Sr2ZrTiO6 (space group P4mm), at 6 GPa by GGA-PBEsol → unit-cell edge length a 5.582 angstrom, c-axis length 4.036 angstrom, calculated density 5.417 g cm⁻³, nearest-neighbor distance averaged over all atoms 2.070 angstrom, d_min(O–first shell) 1.825 angstrom, distance from O to its farthest first-shell neighbor 2.049 angstrom
CeTe3, sheet, -2% biaxial strain in its plane by r2SCAN+rVV10 → E_vac − EF 4.70 eV
Fe3Hf (space group R-3m, rhombohedral) by PET-OMat-S (machine-learned potential) → heat of formation -0.02 eV atom⁻¹
rutile (titanium dioxide), biaxially strained by +1% in the (001) plane, cell otherwise fixed by LDA → theoretical smallest valence-to-conduction band gap at the same k-point 1.777 eV; vs experiment: unstrained TiO2 (rutile, P42/mnm): smallest direct gap 3.2 eV
KNaPt4Se3S3 (space group Cm), +1.6% biaxial strain in the (001) plane by GGA-PBE → electron effective mass 0.40 m_0
PtNi3Si4 (space group R3), at 3 GPa by LDA → theoretical band gap Eg 0.00 eV
CoCdTe2 (space group P-4m2, tetragonal) by MACE-MPA-0 (machine-learned potential) → G_VRH 12.98 GPa, VRH Young's modulus 34.72 GPa, max. Γ phonon freq. (computed cell) 200.2 cm^-1, Poisson's ratio (Voigt–Reuss–Hill average) 0.338, polycrystalline longitudinal elastic wave velocity vl 3.015 km/s, polycrystalline shear wave velocity 1.493 km/s
Sc3YP4 (space group R-3m, rhombohedral) by PET-OMAD-S (machine-learned potential) → G_VRH 62.34 GPa, VRH Young's modulus 152.3 GPa, second-order elastic constant C11 168.6 GPa, second-order elastic constant C12 42.97 GPa, second-order elastic constant C13 60.73 GPa, second-order elastic constant C33 153.5 GPa